Calculated properties

Q: What does DFT-r2SCAN give for tetragonal V7Mo3Cr2 [I4/mmm]?
A: The shear modulus G is 57.8 GPa, the modulus of elasticity in tension is 155 GPa, the Poisson's ratio ν is 0.34, the mass per unit volume is 7.60 g/cm³, the K is 161 GPa and the A_U is 1.3.

Task: estimate the DFT-r2SCAN result for cubic Pd6BBi2 [Fm-3m].
Answer: shear modulus G 19.5 GPa, modulus of elasticity in tension 55.8 GPa, Poisson's ratio ν 0.43, mass per unit volume 11.9 g/cm³, K 132 GPa and A_U 0.00

Task: estimate the r²SCAN+U result for monoclinic Co(VO)2(PO4)2 [P2_1/c].
Answer: shear modulus G 57.5 GPa, modulus of elasticity in tension 146 GPa, Poisson's ratio ν 0.27, mass per unit volume 3.72 g/cm³, K 101 GPa and A_U 0.63

Task: estimate the DFT-r2SCAN result for TiMoSi [Pnma].
Answer: shear modulus G 108 GPa, modulus of elasticity in tension 274 GPa, Poisson's ratio ν 0.27, mass per unit volume 6.29 g/cm³, K 194 GPa and A_U 0.36

Task: estimate the DFT-r2SCAN result for Sr4InO5 [I4].
Answer: shear modulus G 46.2 GPa, modulus of elasticity in tension 118 GPa, Poisson's ratio ν 0.28, mass per unit volume 5.39 g/cm³, K 90.1 GPa and A_U 0.03

Q: What does r²SCAN+rVV10 give for HfSeS [P21/m]?
A: The shear modulus G is 25.1 GPa, the modulus of elasticity in tension is 60.9 GPa, the Poisson's ratio ν is 0.21, the mass per unit volume is 6.69 g/cm³, the K is 27.2 GPa and the A_U is 5.0.

Task: estimate the DFT-r2SCAN result for CaMg6In4 [P-6m2].
Answer: shear modulus G 15.5 GPa, modulus of elasticity in tension 41.5 GPa, Poisson's ratio ν 0.34, mass per unit volume 3.91 g/cm³, K 41.9 GPa and A_U 1.2

Q: What does DFT-r2SCAN give for triclinic K2Na2P4O12·2H2O [P-1]?
A: The shear modulus G is 14.4 GPa, the modulus of elasticity in tension is 36.8 GPa, the Poisson's ratio ν is 0.28, the mass per unit volume is 2.37 g/cm³, the K is 27.2 GPa and the A_U is 0.28.

Task: estimate the DFT-r2SCAN result for Mg14CoZn [Amm2].
Answer: shear modulus G 24.7 GPa, modulus of elasticity in tension 62.1 GPa, Poisson's ratio ν 0.26, mass per unit volume 2.31 g/cm³, K 42.4 GPa and A_U 0.26

Task: estimate the DFT-r2SCAN result for tetragonal BaCoAl6 [P4/mmm].
Answer: shear modulus G 47.7 GPa, modulus of elasticity in tension 118 GPa, Poisson's ratio ν 0.24, mass per unit volume 3.77 g/cm³, K 74.0 GPa and A_U 0.02

Q: What does r²SCAN+rVV10 give for monoclinic BaGe3Se4 [Pm]?
A: The shear modulus G is 20.6 GPa, the modulus of elasticity in tension is 51.3 GPa, the Poisson's ratio ν is 0.24, the mass per unit volume is 5.30 g/cm³, the K is 33.0 GPa and the A_U is 0.79.

Task: estimate the DFT-r2SCAN result for hexagonal MgPtAl [P-62m].
Answer: shear modulus G 38.0 GPa, modulus of elasticity in tension 103 GPa, Poisson's ratio ν 0.36, mass per unit volume 8.14 g/cm³, K 120 GPa and A_U 0.76

Task: estimate the DFT-r2SCAN result for TiAu4Zn3 [P4/mmm].
Answer: shear modulus G 23.2 GPa, modulus of elasticity in tension 65.8 GPa, Poisson's ratio ν 0.42, mass per unit volume 13.4 g/cm³, K 138 GPa and A_U 11

Task: estimate the DFT-r2SCAN result for orthorhombic U2Fe3Si5 [Ibam].
Answer: shear modulus G 93.0 GPa, modulus of elasticity in tension 225 GPa, Poisson's ratio ν 0.21, mass per unit volume 8.67 g/cm³, K 128 GPa and A_U 0.10

Q: What does DFT-r2SCAN give for tetragonal ZrPtGa5 [P4/mmm]?
A: The shear modulus G is 38.7 GPa, the modulus of elasticity in tension is 104 GPa, the Poisson's ratio ν is 0.35, the mass per unit volume is 8.69 g/cm³, the K is 113 GPa and the A_U is 0.25.

Task: estimate the DFT-r2SCAN result for rhombohedral YIrAl4Ge2 [R-3m].
Answer: shear modulus G 55.2 GPa, modulus of elasticity in tension 140 GPa, Poisson's ratio ν 0.27, mass per unit volume 5.77 g/cm³, K 99.3 GPa and A_U 0.27